DFT results

HSE06 gives Rb2Sb4O11 in C2/m a calculated energy gap of 3.9 eV.
HSE06 with spin-orbit coupling predicts that monoclinic Sn2SeS in No. 11 has a calculated energy gap of 0.8 eV.
r2SCAN+U predicts that ZnMnTi2O6 in R3 has a calculated energy gap of 2.5 eV.
PBEsol gives phenacite-type germanium(IV) nitride a calculated energy gap of 2.1 eV.
r²SCAN predicts that tetragonal YZn12 in No. 139 has a calculated energy gap of 0.0 eV.
HSE06 gives Cu3AlS4 in I-42m a calculated energy gap of 0.0 eV.
HSE06 gives rhombohedral SrAl2As2O7 in No. 155 a calculated energy gap of 5.7 eV.
HSE06 predicts that cubic In3AlSb4 in No. 215 has a calculated energy gap of 0.8 eV.
HSE06 gives Mg3CdS4 in P-43m a calculated energy gap of 3.8 eV.
DD-RSH-CAM with spin-orbit coupling predicts that monoclinic dithallium tritelluride in No. 15 has a calculated energy gap of 0.8 eV. Experimentally, it has a band gap of 0.7 eV.
r²SCAN gives orthorhombic PdTlPb in No. 69 a calculated energy gap of 0.0 eV.
HSE06 gives orthorhombic BaTm2O4 in No. 63 (remark: 4f levels left out) a calculated energy gap of 4.4 eV.
an optimally tuned hybrid with spin-orbit coupling gives rhombohedral Sr4HfO6 in No. 167 a calculated energy gap of 6.2 eV.
r2SCANh predicts that Ba7Mo4O19 in C2/m has a calculated energy gap of 3.4 eV.
HSE06 gives BaIn4Te7 in Pmn21 a calculated energy gap of 1.6 eV.
r²SCAN gives monoclinic SrCaGa4O8 in No. 4 a calculated energy gap of 3.6 eV.